Q: What does r²SCAN+rVV10 give for TaVSbTe6 (space group C2/c)?
A: The largest atomic moment is 2.39 μB, the magnetisation is 0.00 T, the size of the spin polarisation at Fermi level is 0.00 % and the lead of parallel spins over the best other order is -8 meV per magnetic atom.

Q: What does r²SCAN give for IrSiO4 (space group P21)?
A: The density is 7.17 g/cm³, the energy above competing phases is 103 meV/atom, the cohesive energy is 5.74 eV/atom and the states at Fermi level is 0.26 per eV per atom.

Task: estimate the the learned potential PET-MAD, at its own relaxed structure and not DFT's result for InWO3 (space group P-1).
Answer: volume in a learned potential, at its own relaxed structure 13.47 Å³ per atom, formation energy in a learned potential, at its own relaxed structures -1.868 eV per atom and energy above rivals in a learned potential, at its own relaxed structures 22 meV per atom

Task: estimate the r²SCAN+rVV10 result for WZrO5 (space group P-1).
Answer: energy of formation -2.92 eV per atom

Task: estimate the r²SCAN+U result for Fe4AgF14 (space group P21/c).
Answer: energy of formation -2.38 eV per atom

Task: estimate the r²SCAN+rVV10 result for In2SiTe5 (space group P-1) (non-spin-polarized).
Answer: energy of formation -0.25 eV per atom

Task: estimate the PBEsol result for TiSn3Sb5 (space group P-43n).
Answer: energy of formation -0.13 eV per atom

Task: estimate the r²SCAN+rVV10 result for Ga4AgP3Se2 (space group P-4m2).
Answer: energy of formation -0.50 eV per atom

Task: estimate the r²SCAN result for FeSi3 (space group Imma) (remark: the magnetic order is undecided).
Answer: largest atomic moment 0.25 μB, magnetisation 0.03 T, size of the spin polarisation at Fermi level 6 % and lead of parallel spins over the best other order -1 meV per magnetic atom

Q: What does diffusion Monte Carlo on cohesion (with LDA's fixed nodes) give for ordered Sb2Te1.5Se1.5 (space group Cm)?
A: The cohesive energy by diffusion Monte Carlo is 2.81 eV per atom.

Q: What does r²SCAN give for Cu5Zr3 (space group C2/c) (remark: the magnetic order is undecided)?
A: The largest atomic moment is 0.20 μB, the magnetisation is 0.00 T, the size of the spin polarisation at Fermi level is 0.00 % and the lead of parallel spins over the best other order is -2 meV per magnetic atom.

Q: What does r²SCAN+U give for CaAgCoF6 (space group Pc)?
A: The density is 4.58 g/cm³ and the energy above competing phases is 18 meV/atom.

Task: estimate the r²SCAN+rVV10 result for Bi3TeI3F4 (space group P3m1).
Answer: volume 27.9 Å³ per atom

Q: What does r²SCAN give for CuLa3O5 (space group Fmm2) (non-spin-polarized)?
A: The volume is 17.1 Å³ per atom.

Task: estimate the HSE06 result for CrLi2O3 (space group Fddd).
Answer: mean altermagnetic splitting in HSE06 0.058 eV

Task: estimate the r²SCAN result for IrFeY (space group Imma).
Answer: density 10.77 g/cm³, energy above competing phases 4 meV/atom, cohesive energy 5.89 eV/atom and states at Fermi level 0.55 per eV per atom

Task: estimate the PBEsol+DMFT at 600 K with a fixed double counting, paramagnetic result for Mn5Cr2Ti10C2 (space group I4/mmm) (double counting: fixed, bands: pbesol, kelvin: 600).
Answer: paramagnet's gap by DMFT 0.0 eV, mass enhancement by DMFT 1.74, electronic heat capacity coefficient γ by DMFT, per formula unit 103.2 mJ/(mol K²), paramagnet's largest lasting local moment along one axis by DMFT 1.19 μB and largest instantaneous local moment along one axis by DMFT 2.35 μB

Task: estimate the r²SCAN result for Sn3In2RuNb (space group Cm).
Answer: density 8.31 g/cm³, energy above competing phases 75 meV/atom, cohesive energy 4.00 eV/atom and states at Fermi level 0.50 per eV per atom

Task: estimate the HSE06 result for WTl2O6 (space group Pbcn).
Answer: calculated band gap 2.90 eV

Q: What does r²SCAN give for Ni4Co2N (space group Cmmm)?
A: The largest atomic moment is 2.10 μB, the magnetisation is 0.00 T, the size of the spin polarisation at Fermi level is 0.00 % and the lead of parallel spins over the best other order is -8 meV per magnetic atom.

Task: estimate the r²SCAN result for TiRuO4 (space group I41/a).
Answer: density 5.60 g/cm³, energy above competing phases 44 meV/atom and cohesive energy 5.94 eV/atom

As measured, Mn5Ge3 (hexagonal Mn5Si3 (D8_8) type, P63/mcm) has a saturation moment per atom of 1.56 μB (earlier measurement).
Task: estimate the r²SCAN result for Mn5Ge3 (space group Pbam).
Answer: net moment 0.00 μB per atom

Task: estimate the PBEsol+DMFT at 600 K, paramagnetic result for Rh2CoF12 (space group R-3) (double counting: following, bands: pbesol, kelvin: 600).
Answer: gap of the paramagnet by DMFT 0.5 eV, paramagnet's largest lasting local moment along one axis by DMFT 2.87 μB and largest instantaneous local moment along one axis by DMFT 2.90 μB

Task: estimate the r²SCAN+rVV10 result for Sc2S5 (space group Cc).
Answer: volume 21.4 Å³ per atom

Q: What does HSE06+D3 give for CHBNF3 (space group Pnma)?
A: The volume is 12.5 Å³ per atom.

Task: estimate the r²SCAN result for Hf5BAs3 (space group P63/mcm).
Answer: density 12.33 g/cm³, energy above competing phases 80 meV/atom, cohesive energy 6.13 eV/atom and states at Fermi level 0.29 per eV per atom

Q: What does r²SCAN give for bismuth orthoniobate (space group P63)?
A: The energy of formation is -2.13 eV per atom.

Task: estimate the r²SCAN result for NiW2Ti (space group P4/nmm).
Answer: energy of formation -0.18 eV per atom

Task: estimate the r²SCAN result for Sr5As2O2 (space group Ima2).
Answer: volume 26.9 Å³ per atom

Q: What does PBEsol give for Pb10Pd10CoZr10Li (space group C222) (remark: the magnetic order is undecided)?
A: The net moment is 0.00 μB per atom.

Task: estimate the r²SCAN result for Mn4Te5 (space group I4/m).
Answer: volume 26.2 Å³ per atom

Task: estimate the r²SCAN+DMFT at 600 K with a fixed double counting, paramagnetic result for Zr12Ti3CrRu8O4 (space group R-3m) (double counting: fixed, bands: r2scan, kelvin: 600).
Answer: paramagnet's gap by DMFT 0.0 eV, lasting local moment by DMFT 2.21 μB and instantaneous local moment by DMFT 2.85 μB